According to scalar-relativistic Hartree-Fock, an isolated pair of neutral He and Ta atoms (lowest electronic state found, relative to the separate atoms) (remark: not checked against measurements; lacks spin-orbit coupling, which matters here) has a two-body interaction energy at 1.2 Å separation of 9.408 eV, a two-body interaction energy at 1.3 Å separation of 6.051 eV, a two-body interaction energy at 1.4 Å separation of 3.862 eV, a two-body interaction energy at 1.5 Å separation of 2.489 eV, a two-body interaction energy at 1.6 Å separation of 1.643 eV and a two-body interaction energy at 1.8 Å separation of 0.826 eV.
According to scalar-relativistic CCSD(T), an isolated system of one neutral titanium atom and one neutral yttrium atom (lowest-lying state found, measured from the free-atom dissociation limit) (remark: not checked against measurements) has a two-body interaction energy at 0.8 Å separation of 316.7 eV, a two-body interaction energy at 0.9 Å separation of 195.2 eV, a two-body interaction energy at 1 Å separation of 124.8 eV, a two-body interaction energy at 1.1 Å separation of 80.04 eV, a two-body interaction energy at 1.2 Å separation of 51.67 eV and a two-body interaction energy at 1.3 Å separation of 33.32 eV.
According to scalar-relativistic CCSD(T), an isolated pair of neutral Be and Mg atoms (lowest electronic state found, relative to the separate atoms) (remark: not checked against measurements) has a two-body interaction energy at 2.2 Å separation of 0.821 eV.
At the scalar-relativistic Hartree-Fock level, an isolated system of one neutral niobium atom and one neutral lutetium atom (lowest-lying state found, measured from the free-atom dissociation limit) (remark: not checked against measurements) shows a two-body interaction energy at 1.4 Å separation of 37.90 eV, a two-body interaction energy at 1.5 Å separation of 24.84 eV, a two-body interaction energy at 1.6 Å separation of 16.38 eV, a two-body interaction energy at 1.8 Å separation of 7.439 eV, a two-body interaction energy at 2 Å separation of 3.300 eV and a two-body interaction energy at 2.2 Å separation of 1.042 eV.
At the scalar-relativistic PBE0 level, the isolated neutral Rb–Rb diatomic system (lowest-lying state found, measured from the free-atom dissociation limit) (remark: not checked against measurements) shows a two-body interaction energy at 0.7 Å separation of 691.0 eV, a two-body interaction energy at 0.8 Å separation of 437.0 eV, a two-body interaction energy at 0.9 Å separation of 291.3 eV, a two-body interaction energy at 1 Å separation of 199.7 eV, a two-body interaction energy at 1.1 Å separation of 139.2 eV and a two-body interaction energy at 1.2 Å separation of 98.95 eV.
According to scalar-relativistic ωB97M-V, an isolated system of one neutral calcium atom and one neutral copper atom (lowest-lying state found, measured from the free-atom dissociation limit) (remark: not checked against measurements) has a two-body interaction energy at 0.5 Å separation of 1082.2 eV, a two-body interaction energy at 0.6 Å separation of 563.9 eV, a two-body interaction energy at 0.7 Å separation of 312.1 eV, a two-body interaction energy at 0.8 Å separation of 185.1 eV, a two-body interaction energy at 0.9 Å separation of 115.4 eV and a two-body interaction energy at 1 Å separation of 73.54 eV.
At the scalar-relativistic r²SCAN level, an isolated system of one neutral boron atom and one neutral bismuth atom (lowest-lying state found, measured from the free-atom dissociation limit) (remark: not checked against measurements; lacks spin-orbit coupling, which matters here) shows a two-body interaction energy at 1.4 Å separation of 8.624 eV, a two-body interaction energy at 1.5 Å separation of 4.516 eV, a two-body interaction energy at 1.6 Å separation of 1.840 eV, a two-body interaction energy at 1.8 Å separation of -0.882 eV and a two-body interaction energy at 2 Å separation of -2.110 eV.
At the scalar-relativistic MP2 level, an isolated system of one neutral nitrogen atom and one neutral selenium atom (lowest-lying state found, measured from the free-atom dissociation limit) (remark: not checked against measurements; less sure, as one determinant describes the pair poorly) shows a two-body interaction energy at 0.6 Å separation of 287.2 eV.